Formula & Symmetry & Case & Method & Remark & Electron band mass [mₑ] \\
\hline
monoclinic ordered W$_{0.5}$Mo$_{0.5}$O$_{3}$ & No. 4 & biaxially strained by -1% in the (001) plane & r2SCAN & doubtful & 0.84 \\
orthorhombic TaCu$_{3}$As$_{2}$I$_{2}$ & No. 35 & biaxially strained by -0.75% in the (010) plane & r2SCAN & doubtful & 0.93 \\